DFT results

r2SCAN-D4/SMD//B3LYP-D4 with no outer waters predicts that ligand substitution in water ([Au(H2O)2]⁺ + C3H4N2 ⇄ [Au(C3H4N2)(H2O)]⁺ + H2O) (ligand, in any protonation state: pyrazole) (remark: the same calculation in ωB97M-V/SMD missed its lab check; the method's mean absolute error on like measurements is 8.8 log units) has a base-10 logarithm of the binding constant K at 25 °C of 12.4.
ωB97M-V/SMD//B3LYP-D4 with 12 explicit outer waters gives the aqueous equilibrium [Cu(H2O)6]²⁺ + C7H5O2⁻ ⇌ [Cu(C7H5O2)(H2O)5]⁺ + H2O (ligand, in any protonation state: benzoate) (remark: this method missed its lab check; the method's mean absolute error on like measurements is 1.8 log units) a base-10 logarithm of the binding constant K at 25 °C of 6.4 and a standard free energy of reaction (ΔG°_r, 25 °C) of -36.7 kJ/mol.
ωB97M-V/SMD//B3LYP-D4 with no outer waters gives the aqueous-phase ligand exchange between [BF3(H2O)] and F⁻ yielding [BF4]⁻ + H2O (remark: this method missed its lab check; the method's mean absolute error on like measurements is 8.1 log units) a base-10 logarithm of the binding constant K at 25 °C of 24.6 and a standard free energy of reaction (ΔG°_r, 25 °C) of -140.2 kJ/mol.
PBE0-D3(BJ)/SMD//B3LYP-D4 with no outer waters gives [Cu(H2O)6]²⁺(aq) + CH5N(aq) ⇌ [Cu(CH5N)(H2O)5]²⁺(aq) + H2O (ligand, in any protonation state: methylamine) (remark: the same calculation in ωB97M-V/SMD missed its lab check; the method's mean absolute error on like measurements is 8.8 log units) a base-10 logarithm of the binding constant K at 25 °C of 8.1.
ωB97M-V/SMD//B3LYP-D4 with 12 explicit outer waters plus a DLPNO-CCSD(T) correction found without them gives the aqueous equilibrium [Zr(H2O)8]⁴⁺ + Cl⁻ ⇌ [ZrCl(H2O)7]³⁺ + H2O (remark: the same calculation in ωB97M-V/SMD missed its lab check; the method's mean absolute error on like measurements is 2.3 log units) a base-10 logarithm of the binding constant K at 25 °C of 3.9.
LC-ωPBE-D3(BJ)/SMD//B3LYP-D4 with no outer waters predicts that the aqueous equilibrium [Zn(SO4)(H2O)5] + SO4²⁻ ⇌ [Zn(SO4)2(H2O)4]²⁻ + H2O (ligand, in any protonation state: sulfate) (remark: the same calculation in ωB97M-V/SMD missed its lab check; the method's mean absolute error on like measurements is 8.8 log units) has a base-10 logarithm of the binding constant K at 25 °C of 7.1.
ωB97M-V/SMD//B3LYP-D4 with no outer waters predicts that the conversion of [Ag(H2O)5]⁺ plus NH3 to [Ag(NH3)(H2O)3]⁺ plus 2 H2O in aqueous medium (remark: this method missed its lab check; the method's mean absolute error on like measurements is 8.1 log units; a structure keeps a stray imaginary mode) has a base-10 logarithm of the binding constant K at 25 °C of 6.9 and a standard free energy of reaction (ΔG°_r, 25 °C) of -39.6 kJ/mol.
LC-ωPBE-D3(BJ)/SMD//B3LYP-D4 with no outer waters gives the aqueous equilibrium [Co(H3SiO4)(H2O)5]⁺ + H3SiO4⁻ ⇌ [Co(H3SiO4)2(H2O)4] + H2O (ligand, in any protonation state: silicate) (remark: the same calculation in ωB97M-V/SMD missed its lab check; the method's mean absolute error on like measurements is 8.8 log units) a base-10 logarithm of the binding constant K at 25 °C of 8.6.
PBE0-D3(BJ)/SMD//B3LYP-D4 with 12 explicit outer waters gives [Co(NH3)(H2O)5]²⁺(aq) + NH3(aq) ⇌ [Co(NH3)2(H2O)4]²⁺(aq) + H2O (remark: the same calculation in ωB97M-V/SMD missed its lab check; the method's mean absolute error on like measurements is 2.2 log units) a base-10 logarithm of the binding constant K at 25 °C of 3.9.
ωB97M-V/SMD//B3LYP-D4 with 12 explicit outer waters predicts that the aqueous equilibrium [Bi(H2O)8]³⁺ + Cl⁻ ⇌ [BiCl(H2O)7]²⁺ + H2O (remark: this method missed its lab check; the method's mean absolute error on like measurements is 1.8 log units) has a base-10 logarithm of the binding constant K at 25 °C of 0.7 and a standard free energy of reaction (ΔG°_r, 25 °C) of -4.2 kJ/mol.
ωB97M-V/SMD//B3LYP-D4 with 12 explicit outer waters gives the aqueous equilibrium [ZrF5(H2O)]⁻ + F⁻ ⇌ [ZrF6]²⁻ + H2O (remark: this method missed its lab check; the method's mean absolute error on like measurements is 1.8 log units) a base-10 logarithm of the binding constant K at 25 °C of 4.0 and a standard free energy of reaction (ΔG°_r, 25 °C) of -23.1 kJ/mol.
ωB97M-V/SMD//B3LYP-D4 with no outer waters predicts that [Ni(H2O)6]²⁺(aq) + C7H6N2(aq) ⇌ [Ni(C7H6N2)(H2O)5]²⁺(aq) + H2O (ligand, in any protonation state: benzimidazole) (remark: this method missed its lab check; the method's mean absolute error on like measurements is 8.1 log units) has a base-10 logarithm of the binding constant K at 25 °C of 3.7 and a standard free energy of reaction (ΔG°_r, 25 °C) of -21.0 kJ/mol.
ωB97M-V/C-PCM//B3LYP-D4 with no outer waters gives [Pd(H2O)4]²⁺ + C3H3N2⁻ = [Pd(C3H4N2)(OH)(H2O)2]⁺ + H2O (aqueous) (ligand, in any protonation state: pyrazole) (remark: the same calculation in ωB97M-V/SMD missed its lab check) a base-10 logarithm of the binding constant K at 25 °C of 36.9.
PBE0-D3(BJ)/SMD//B3LYP-D4 with 12 explicit outer waters gives the aqueous equilibrium [Ru(H2O)6]³⁺ + C9H6NO⁻ ⇌ [Ru(C9H6NO)(H2O)4]²⁺ + 2 H2O (ligand, in any protonation state: 8-hydroxyquinolinate) (remark: the same calculation in ωB97M-V/SMD missed its lab check; the method's mean absolute error on like measurements is 2.2 log units) a base-10 logarithm of the binding constant K at 25 °C of 21.3.
DLPNO-CCSD(T)/CBS//B3LYP-D4 plus ωB97M-V/SMD solvation with no outer waters gives the reaction [Ga(H2O)6]³⁺ + C3H6NO2⁻ ⇌ [Ga(C3H6NO2)(H2O)4]²⁺ + 2 H2O in aqueous solution (ligand, in any protonation state: L-alaninate) (remark: the same calculation in ωB97M-V/SMD missed its lab check; the method's mean absolute error on like measurements is 9.5 log units) a base-10 logarithm of the binding constant K at 25 °C of 24.5.
PBE0-D3(BJ)/SMD//B3LYP-D4 with 12 explicit outer waters gives the aqueous equilibrium [Cu(H2O)6]²⁺ + NH2OH ⇌ [Cu(NH2OH)(H2O)5]²⁺ + H2O (ligand, in any protonation state: hydroxylamine) (remark: the same calculation in ωB97M-V/SMD missed its lab check; the method's mean absolute error on like measurements is 2.2 log units) a base-10 logarithm of the binding constant K at 25 °C of 6.2.
PBE0-D3(BJ)/SMD//B3LYP-D4 with no outer waters predicts that the aqueous equilibrium [In(H2O)6]³⁺ + C2H6O2 ⇌ [In(C2H6O2)(H2O)5]³⁺ + H2O (ligand, in any protonation state: ethylene glycol) (remark: the same calculation in ωB97M-V/SMD missed its lab check; the method's mean absolute error on like measurements is 8.8 log units) has a base-10 logarithm of the binding constant K at 25 °C of -0.3.
ωB97M-V/C-PCM//B3LYP-D4 with no outer waters gives the aqueous equilibrium [Cu(H2O)4]⁺ + C6H12NO4⁻ ⇌ [Cu(C6H12NO4)(H2O)] + 3 H2O (ligand, in any protonation state: bicinate) (remark: the same calculation in ωB97M-V/SMD missed its lab check) a base-10 logarithm of the binding constant K at 25 °C of 11.1.
r2SCAN-D4/SMD//B3LYP-D4 with 12 explicit outer waters gives the aqueous equilibrium [HfF6]²⁻ + F⁻ ⇌ [HfF7]³⁻ (remark: the same calculation in ωB97M-V/SMD missed its lab check; the method's mean absolute error on like measurements is 1.9 log units) a base-10 logarithm of the binding constant K at 25 °C of -3.5.
DLPNO-CCSD(T)/CBS//B3LYP-D4 plus ωB97M-V/SMD solvation with no outer waters predicts that PbCl(H2O)3+ + Cl- = PbCl2(H2O) + 2 H2O (aqueous) (remark: the same calculation in ωB97M-V/SMD missed its lab check; the method's mean absolute error on like measurements is 9.5 log units) has a base-10 logarithm of the binding constant K at 25 °C of 10.5.
r2SCAN-D4/SMD//B3LYP-D4 with no outer waters predicts that aqueous complex formation ([Sn(H2O)5]^2+ + C3H3N2^- = [Sn(C3H4N2)(OH)(H2O)]^+ + 3 H2O) (ligand, in any protonation state: imidazole) (remark: the same calculation in ωB97M-V/SMD missed its lab check; the method's mean absolute error on like measurements is 8.8 log units) has a base-10 logarithm of the binding constant K at 25 °C of 23.0.
LC-ωPBE-D3(BJ)/SMD//B3LYP-D4 with no outer waters predicts that the addition of one C5H7O2⁻ ligand to [Ag(H2O)5]⁺ in water to form neutral [Ag(C5H7O2)(H2O)] with loss of 4 H2O (ligand, in any protonation state: acetylacetonate) (remark: the same calculation in ωB97M-V/SMD missed its lab check; the method's mean absolute error on like measurements is 8.8 log units; a structure keeps a stray imaginary mode) has a base-10 logarithm of the binding constant K at 25 °C of 11.8.
r2SCAN-D4/SMD//B3LYP-D4 with no outer waters predicts that the aqueous equilibrium [Y(H2O)8]³⁺ + F⁻ ⇌ [YF(H2O)7]²⁺ + H2O (remark: the same calculation in ωB97M-V/SMD missed its lab check; the method's mean absolute error on like measurements is 8.8 log units) has a base-10 logarithm of the binding constant K at 25 °C of 19.7.
ωB97M-V/SMD//B3LYP-D4 with 12 explicit outer waters plus a DLPNO-CCSD(T) correction found without them gives the aqueous equilibrium [In(H2O)6]³⁺ + C3H4N2 ⇌ [In(C3H4N2)(H2O)5]³⁺ + H2O (ligand, in any protonation state: pyrazole) (remark: the same calculation in ωB97M-V/SMD missed its lab check; the method's mean absolute error on like measurements is 2.3 log units) a base-10 logarithm of the binding constant K at 25 °C of 2.6.